DFT results

1. TaGeSi (P3212), (0001) surface, 13.3 Å film: DFT-PBE work function 4.26 eV
2. B1 Mg1 O3 Rb1 (P6_3/mmc), Si_B, site fraction 1/6: TPSS calculated largest energy gap near the Fermi level 1.647 eV, calculated energy separation between the highest filled and lowest empty states 1.647 eV